First-principles data

NbMoS4 [Cm], sheet, 1 layer
functional: PBE+D3(BJ)
nearest-neighbor distance averaged over all atoms: 2.422 Å
thickness between the outermost atoms: 3.135 Å
lattice parameter along the a axis: 3.248 Å
b: 5.633 Å

Mg3Ru2 [P4132], (001) surface, 6.9 Å film
functional: PET-MAD-S 1.6 (machine-learned potential)
surface formation energy: 1.56 J/m2

η-AuSn4 [Ccce], Pt atom occupying an Au lattice site (PtAu), 16.7% Pt
functional: PBEsol
near-Fermi-level density of states (DOS, window half-width ≈ 0.4 eV): 0.373 states/eV per atom

GeSi4C [Imm2], neutral Si-on-Ge antisite (SiGe), 30-atom cell
functional: r2SCAN
near-Fermi-level density of states (DOS, window half-width ≈ 0.4 eV): 0.051 states/eV per atom

AlNO4 [I-4], (100) surface, 9.2 Å film
functional: PBEsol
theoretical band gap: 2.75 eV

TaMo [Cmmm], neutral Ta monovacancy (VTa), 32-atom cell, Ta-rich
functional: r2SCAN+SOC
remark: doubtful: it includes the strain energy of another functional's geometry
defect formation enthalpy ΔH_f: 3.55 eV

LaB5P [P4mm], (110) surface, 8.9 Å film
functional: PET-OMat-S (machine-learned potential)
surface formation energy: 2.03 J/m2

Ti8C3N [C222]
functional: GFN1-xTB (tight binding)
polycrystalline shear modulus in the Voigt-Reuss-Hill approximation: 72.93 GPa
Young's modulus (Voigt–Reuss–Hill average): 195.8 GPa
maximum zone-centre phonon frequency ω_max of the modelled cell: 512.4 cm⁻¹
energy of mixing ΔE_mix (reference states: Ti2N and Ti2C, both in space group I41/amd): -9.037 meV/atom

BeCo [Pm-3m], As substituting for Be, 1 in 16
functional: PBEsol
near-Fermi-level density of states (DOS, window half-width ≈ 0.4 eV): 0.901 states/eV per atom
spin polarization near the Fermi level: -24.68 %
largest single-site spin moment (m_max): 0.298 Bohr magnetons

InGaZnO4 [R3m], Mg atom occupying a Zn lattice site (MgZn), 1 in 7
functional: PBE
lattice parameter along the a axis: 3.359 Å
lattice constant c: 26.04 Å
⟨d_NN⟩ (dopant site, 4-fold coordination): 2.018 Å
relative change in volume per atom: -0.066 %

HfO2 [P42/nmc], (100) surface, 10.8 Å film
functional: PBE
E_vac − E_CBM: 2.04 eV
expt.: HfO2 (phase not stated): electron affinity 2.5 eV

V2SnMoO8 [Immm]
functional: LDA
cell volume per atom: 10.6 Å3/atom